Simulation summary

At the r²SCAN+SOC level, Nb (Fddd) shows a DOS near E_F (about ±0.2 eV) of 1.063 states/eV per atom and an average Fermi velocity of 5.805 10⁵ m/s.
At the PET-MAD-S 1.6 (machine-learned potential) level, O₆SeTe (R3̄) (1 + 1 superlattice) shows an average κ_L at 300 K of 55.63 W/m·K, a lattice contribution to the thermal conductivity normal to the c axis at 300 K of 50.05 W/m·K, a lattice contribution to the c-axis thermal conductivity at 300 K of 66.81 W/m·K and an isotopically pure lattice thermal conductivity κ_pure at 300 K, averaged over x, y and z of 57.52 W/m·K.
At the PBEsol+SOC level, NaLi₂Bi intermetallic (Immm) (remark: doubtful: differences from other cells or methods may come from unequal k-meshes, smearings or other settings) shows a highest zone-center phonon frequency of the computed cell of 308.1 cm^-1.
At the DFT (r2SCAN) level, As₄HgIn₄O (R3m) shows a wavenumber of the lowest-lying optical phonon at the Brillouin zone centre (negative if imaginary) of -51.52 cm^-1.
At the hybrid DFT (HSE06) level, La₂Ir intermetallic (P3̄m1) (remark: without LO-TO splitting) shows a highest optical phonon frequency at Γ of 141 cm^-1.
At the DFT (PBEsol) level, AuBa₄C₂NaO₁₀ (I4̄2m) (at 12 GPa) (remark: without LO-TO splitting) shows a highest optical phonon frequency at Γ of 1494 cm^-1.
At the DFT (PBEsol) level, HfZr₃Pd₂ intermetallic (P4mm) (at 2 GPa) (remark: without LO-TO splitting) shows a highest optical phonon frequency at Γ of 229 cm^-1.
According to hybrid DFT (HSE06), AsLa₄PSb₂ (P2/m) (+1% uniaxial strain along [001]) has a calculated electronic band gap of 0.00 eV.
According to PET-OMat-S (machine-learned potential), Hf2Cr3Mn (R-3m) (+3.6% uniaxial strain along [11-20], other dimensions held) has a ΔE vs. the undeformed cell of 15.13 meV/atom and a uniaxial tensile stress (negative in compression) of 9.081 GPa.
At the EAM (force field) level, Ag₃CuAl₂ intermetallic (P3m1) (remark: without LO-TO splitting) shows a highest optical phonon frequency at Γ of 261 cm^-1.
According to DFT (r2SCAN), Br₄CsGeRb (I4mm) (+2% biaxial strain in the (110) plane, other dimensions held) has an average distance from each atom to its closest neighbor of 3.032 Å, a shortest Br–neighbor distance in the first coordination shell of 2.717 Å and a distance from Br to its farthest first-shell neighbor of 2.982 Å.
According to DFT (PBEsol), AgIr₂CuAl₄ intermetallic (P4mm) has an elastic stiffness c33 of 170.1 GPa, an elastic stiffness c44 of 69.89 GPa, a ν_VRH of 0.325, a polycrystalline longitudinal elastic wave velocity v_l of 5.003 km/s, a polycrystalline transverse sound velocity of 2.549 km/s and a Debye temperature Θ_D from the average sound velocity of 353.5 K.
According to hybrid DFT (HSE06), SrCuO2 (Cmcm) (at 5 GPa) has a mean atomic volume of 13.6 Å³/atom.
According to vdW-DF-C09, AlGaSe5 (I-4) has a hole effective mass (harmonic mean over directions) of 0.519 m_0, a shear modulus (VRH average) of 24.43 GPa, an E_Hill of 58.05 GPa, an elastic stiffness c11 of 64.70 GPa and an elastic stiffness c12 of 1.92 GPa.
At the DFT (r2SCAN) level, Be₂SeTe (P4̄m2) shows an average electronic part of the relative permittivity of 6.285, a directionally averaged long-wavelength refractive index of 2.507 and a birefringence (n_e − n_o) of -0.002.
According to r²SCAN+rVV10+SOC, W3Si4 (I4/mmm) has a calculated electronic band gap of 0.00 eV.
According to DFT (LDA), magnesium zinc oxide (MgZnO₂) (I4₁/amd) (at 7.5 GPa) has a mean atomic volume of 8.9 Å³/atom.
At the r²SCAN+rVV10 level, MgSeSnTe (P6₃mc) shows a ρ_calc of 4.650 g/cm³, an average distance from each atom to its closest neighbor of 2.743 Å, an a-axis length of 4.220 Å, a lattice parameter c of 16.19 Å and an average distance from the Mg site to its 3 nearest neighbors of 2.541 Å.
According to hybrid DFT (HSE06), SiSn (P6₃mc) has a ρ_calc of 4.499 g/cm³, an average distance from each atom to its closest neighbor of 2.598 Å, an a-axis length of 4.245 Å, a lattice parameter c of 20.83 Å and an average distance from the Sn site to its 4 nearest neighbors of 2.601 Å.
At the hybrid DFT (HSE06) level, Al₃BSb₄ (Pmm2) shows a calculated E_g (direct) of 0.964 eV.
At the r²SCAN+D3(BJ) level, AuBrCO (Pmmn) shows a wavenumber of the lowest-lying optical phonon at the Brillouin zone centre (negative if imaginary) of 19.05 cm^-1.
At the PBEsol+DMFT level, W₃Mo intermetallic (Cmmm) shows a largest screened d-shell local moment in the paramagnetic phase of 0.081 Bohr magnetons, a largest unscreened (instantaneous) d-shell local moment of 1.728 Bohr magnetons and a quasiparticle mass renormalization of 1.028.
At the DFT (r2SCAN) level, O₇Si₂SnZr (C2) (on the lattice of SnZrGe2O7) shows a wavenumber of the lowest-lying optical phonon at the Brillouin zone centre (negative if imaginary) of -42.62 cm^-1.
At the DFT (PBEsol) level, S₂Se₂Sn₇Te₃ (C2/m) shows a wavenumber of the lowest-lying optical phonon at the Brillouin zone centre (negative if imaginary) of -26.64 cm^-1.